{"formula": "HCOOH* to HCO* + OH* conversion on an acac-precovered Ru(10-15) surface (1.8 acac per nm²)", "case": "1.69 nm² cell, acac: acetylacetonate", "xc": "harmonic transition-state theory on rev-vdW-DF2", "remark": "this method missed its lab check on clean surfaces' barriers; any barrier to entering the layer is left out", "base-10 logarithm of the reaction probability per incident gas molecule at 300 °C, if not blocked by the layer": 0.0}
{"formula": "decomposition of surface-bound SiHCl3 to surface-bound SiHCl2 and Cl on Si-terminated NiSi2(111) bearing an Cl precoverage of 8.7 per nm²", "case": "in-plane cell area 1.15 nm²", "xc": "harmonic transition-state theory on rev-vdW-DF2", "remark": "this method missed its lab check on clean surfaces' barriers; the barrier may be too high, as the path starts above the reactants' lowest state; the surface itself rearranges; the layer rearranges into a higher form than its reference, and a lower one may exist", "base-10 logarithm of the reaction probability per incident gas molecule at 300 °C, if not blocked by the layer": -26.8}
{"formula": "reaction Al(C2H5)2(Cp)* → Al(C2H5)(Cp)* + C2H5* on Al/Ru-terminated RuAl(110)", "xc": "harmonic transition-state theory on r²SCAN+rVV10//rev-vdW-DF2", "remark": "the same calculation in rev-vdW-DF2 missed its lab check on barriers; the slab's lower magnetic state isn't used", "log10 of the reaction probability per gas-surface collision at 300 °C": 0.0}
{"formula": "loss of one H atom from adsorbed N2H4 to the Mo(110) surface, leaving NH2NH* and H*, at a chlorine precoverage of 5.3 atoms per nm²", "case": "1.12 nm² cell", "xc": "harmonic transition-state theory on RPBE//rev-vdW-DF2", "remark": "the layer rearranges into a higher form than its reference, and a lower one may exist; any barrier to entering the layer is left out", "base-10 logarithm of the reaction probability per incident gas molecule at 300 °C, if not blocked by the layer": -5.7}
{"formula": "dissociation of adsorbed TiI4 into adsorbed TiI3 and I on the H-covered, Al-terminated Al3Ti(110) surface (17.1 H nm⁻²)", "case": "in-plane cell area 1.4 nm²", "xc": "harmonic transition-state theory on optB88-vdW//rev-vdW-DF2", "remark": "the same calculation in rev-vdW-DF2 missed its lab check on clean surfaces' barriers; the search may have missed a lower arrangement of the layer; may be too fast, as any rise to the separated fragments isn't counted", "base-10 logarithm of the reaction probability per incident gas molecule at 300 °C, if not blocked by the layer": 0.0}
{"formula": "reaction SiH3Cl* → SiH2Cl* + H* on Si-terminated MnP-type RhSi(011) (axes b < a < c) precovered with 4.4 PF3 per nm²", "case": "in-plane cell area 1.58 nm²", "xc": "harmonic transition-state theory on r²SCAN+rVV10//rev-vdW-DF2", "remark": "the same calculation in rev-vdW-DF2 missed its lab check on clean surfaces' barriers; any barrier to entering the layer is left out", "base-10 logarithm of the reaction probability per incident gas molecule at 300 °C, if not blocked by the layer": -1.2}
{"formula": "the reaction Pt(CH3)3(Cp)* → Pt(CH3)3* + (Cp)* on Si-terminated PtSi(011) (axes b < a < c) precovered with 17.7 Pt per nm²", "case": "1.58 nm² cell", "xc": "harmonic transition-state theory on RPBE//rev-vdW-DF2", "remark": "the barrier may be far too high, as the path may not begin at the reactant's lowest pose; the surface itself rearranges; may be too fast, as any rise to the separated fragments isn't counted", "log10 of the reaction probability per gas-surface collision at 300 °C": -13.8}
{"formula": "the reaction Rh(C2H4)2(Cp)* → Rh(C2H4)2* + (Cp)* on Rh(211) precovered with 7.9 O per nm²", "case": "1.78 nm² cell", "xc": "harmonic transition-state theory on RPBE//rev-vdW-DF2", "remark": "the layer rearranges into a higher form than its reference, and a lower one may exist; only an estimate, as no saddle converged; may be too fast, as any rise to the separated fragments isn't counted", "base-10 logarithm of the reaction probability per incident gas molecule at 300 °C, if not blocked by the layer": -24.6}
{"formula": "reaction NiCp(NO)* → Ni(Cp)* + NO* on Ni/Si-terminated NiSi(111) precovered with 5.2 CH3 per nm²", "case": "in-plane cell area 1.16 nm²", "xc": "harmonic transition-state theory on RPBE//rev-vdW-DF2", "remark": "the layer rearranges into a higher form than its reference, and a lower one may exist; may be too fast, as any rise to the separated fragments isn't counted", "base-10 logarithm of the reaction probability per incident gas molecule at 300 °C, if not blocked by the layer": -21.3}
{"formula": "reaction SiHCl3* → SiHCl2* + Cl* on Si-terminated CoSi2(111) precovered with 3.4 acac per nm²", "case": "1.49 nm² cell, acac: acetylacetonate", "xc": "harmonic transition-state theory on RPBE//rev-vdW-DF2", "remark": "the layer has a lower arrangement that the search missed; the barrier may be too high, as the path starts above the reactants' lowest state; counts from the reactant's rearranged layer; the top may be too high, as its layer is in a higher form than the reactant's; the barrier may be too low, as DFT didn't follow the whole path", "base-10 logarithm of the reaction probability per incident gas molecule at 300 °C, if not blocked by the layer": -29.1}
{"formula": "dissociative step Si2H6* → 2 SiH3* on the Si-terminated Mo3Si(110) slab precovered to 7.4 Br nm⁻²", "case": "in-plane cell area 1.35 nm²", "xc": "harmonic transition-state theory on RPBE//rev-vdW-DF2", "remark": "the saddle has no imaginary mode on a rigid slab; the layer rearranges into a higher form than its reference, and a lower one may exist; the saddle is mainly another motion than the bond's breaking", "base-10 logarithm of the reaction probability per incident gas molecule at 300 °C, if not blocked by the layer": -47.9}
{"formula": "reaction SiH3CH3* → CH3* + SiH3* on Si-terminated tetragonal WSi2(112) precovered with 18.5 W per nm²", "case": "in-plane cell area 1.24 nm²", "xc": "harmonic transition-state theory on r²SCAN+rVV10//rev-vdW-DF2", "remark": "the same calculation in rev-vdW-DF2 missed its lab check on clean surfaces' barriers; the layer is metastable; only an estimate, as no saddle converged; further bonds break past the saddle", "log10 of the reaction probability per gas-surface collision at 300 °C": 0.0}
{"formula": "reaction SiH2I2* → SiHI2* + H* on Si-terminated NbSi2(10-12) precovered with 7.8 CH3O per nm²", "case": "in-plane cell area 1.53 nm²", "xc": "harmonic transition-state theory on rev-vdW-DF2", "remark": "this method missed its lab check on clean surfaces' barriers; the barrier may be too high, as the path starts above the reactants' lowest state; the surface itself rearranges; the layer rearranges into a higher form than its reference, and a lower one may exist; the barrier may be too low, as DFT didn't follow the whole path", "base-10 logarithm of the reaction probability per incident gas molecule at 300 °C, if not blocked by the layer": -13.0}
{"formula": "Ir(acac)(CO)2* → Ir(CO)2* + acac* step on iridium (111) precovered with 15.5 Zn per nm²", "case": "1.61 nm² cell, acac: acetylacetonate", "xc": "harmonic transition-state theory on RPBE//rev-vdW-DF2", "remark": "DFT didn't follow the whole path; may be too fast, as any rise to the separated fragments isn't counted", "log10 of the reaction probability per gas-surface collision at 300 °C": -22.8}
{"formula": "dissociation of MoO2Br2* into MoOBr2* and O* on the Si-terminated (112) surface of tetragonal MoSi2 precovered with 16.9 Si/nm²", "case": "in-plane cell area 1.24 nm²", "xc": "harmonic transition-state theory on r²SCAN+rVV10//rev-vdW-DF2", "remark": "the same calculation in rev-vdW-DF2 missed its lab check on clean surfaces' barriers; the layer has a lower arrangement that the search missed; the barrier may be too high, as the path starts above the reactants' lowest state; the surface itself rearranges; counts from the reactant's rearranged layer; the top may be too high, as its layer is in a higher form than the reactant's; may be too fast, as any rise to the separated fragments isn't counted", "log10 of the reaction probability per gas-surface collision at 300 °C": 0.0}
{"formula": "reaction Ni(iPr-amd)2* → Ni(iPr-amd)* + iPr-amd* on Al/Ni-terminated NiAl(110) precovered with 12.2 Al per nm²", "case": "1.64 nm² cell, iPr-amd: N,N'-diisopropylacetamidinate", "xc": "harmonic transition-state theory on optB88-vdW//rev-vdW-DF2", "remark": "the same calculation in rev-vdW-DF2 missed its lab check on clean surfaces' barriers; the saddle has no imaginary mode on a rigid slab; the surface itself rearranges; may be too fast, as any rise to the separated fragments isn't counted", "log10 of the reaction probability per gas-surface collision at 300 °C": 0.0}
{"formula": "the reaction Ni(CH2CHCH2)(Cp)* → Ni(cyclo[CCHCHCHCH])(CH2CHCH2)* + H* on Ni-terminated δ-Ni2Si(100) (axes b < a < c) precovered with 22.9 Ni per nm²", "case": "1.05 nm² cell", "xc": "harmonic transition-state theory on r²SCAN+rVV10//rev-vdW-DF2", "remark": "the same calculation in rev-vdW-DF2 missed its lab check on clean surfaces' barriers; may include the slab's own magnetism; the program warned about an electronic state; may be too fast, as any rise to the separated fragments isn't counted", "log10 of the reaction probability per gas-surface collision at 300 °C": 0.0}
{"formula": "the reaction Al(CH3CH(CH2)CH3)3* → Al(CH3CH(CH2)CH3)2* + CH3CH(CH2)CH3* on Al-terminated θ-CuAl2(001) precovered with 7.1 Cl per nm²", "case": "1.83 nm² cell", "xc": "harmonic transition-state theory on rev-vdW-DF2", "remark": "this method missed its lab check on clean surfaces' barriers; the surface itself rearranges; the layer rearranges into a higher form than its reference, and a lower one may exist; any barrier to entering the layer is left out; may be too fast, as any rise to the separated fragments isn't counted", "base-10 logarithm of the reaction probability per incident gas molecule at 300 °C, if not blocked by the layer": -7.7}
{"formula": "Si3H8* → SiH3SiH2SiH2* + H* on Si-terminated C54-TiSi2(111) with preadsorbed CH3CH(CH3)O at 4.4 nm⁻²", "case": "in-plane cell area 1.36 nm²", "xc": "harmonic transition-state theory on optB88-vdW//rev-vdW-DF2", "remark": "the same calculation in rev-vdW-DF2 missed its lab check on clean surfaces' barriers; the layer has a lower arrangement that the search missed; the saddle has no imaginary mode on a rigid slab; the surface itself rearranges; counts from the reactant's rearranged layer; the top may be too high, as its layer is in a higher form than the reactant's; the search may have missed a lower arrangement of the layer; the barrier may be too low, as DFT didn't follow the whole path", "base-10 logarithm of the reaction probability per incident gas molecule at 300 °C, if not blocked by the layer": -22.3}
{"formula": "the reaction TiCpCl3* → TiCl3* + (Cp)* on Al-terminated γ-TiAl(110) precovered with 7.3 Cl per nm²", "case": "1.37 nm² cell", "xc": "harmonic transition-state theory on rev-vdW-DF2", "remark": "this method missed its lab check on clean surfaces' barriers; the surface itself rearranges; the program warned about an electronic state; counts from the reactant's rearranged layer; the search may have missed a lower arrangement of the layer; may include a further rebuilding of the surface; the layer is metastable; a lower path may have been missed; only an estimate, as no saddle converged; may be too fast, as any rise to the separated fragments isn't counted", "base-10 logarithm of the reaction probability per incident gas molecule at 300 °C, if not blocked by the layer": -16.9}
{"formula": "decomposition of surface-bound SiH2Cl2 to surface-bound SiH2Cl and Cl on Si-terminated TaSi2(10-12) bearing an Cl precoverage of 9.2 per nm²", "case": "in-plane cell area 1.53 nm²", "xc": "harmonic transition-state theory on r²SCAN+rVV10//rev-vdW-DF2", "remark": "the same calculation in rev-vdW-DF2 missed its lab check on clean surfaces' barriers; the layer has a lower arrangement that the search missed; the surface itself rearranges; counts from the reactant's rearranged layer; the top may be too high, as its layer is in a higher form than the reactant's; may include a further rebuilding of the surface; the layer is metastable; only an estimate, as no saddle converged", "base-10 logarithm of the reaction probability per incident gas molecule at 300 °C, if not blocked by the layer": -28.7}
{"formula": "the reaction Al(CH3)2Cl* → Al(CH3)2* + Cl* on Al/Rh-terminated RhAl(110) precovered with 15.8 Rh per nm²", "case": "1.01 nm² cell", "xc": "harmonic transition-state theory on r²SCAN+rVV10//rev-vdW-DF2", "remark": "the same calculation in rev-vdW-DF2 missed its lab check on clean surfaces' barriers; may be too fast, as any rise to the separated fragments isn't counted", "log10 of the reaction probability per gas-surface collision at 300 °C": 0.0}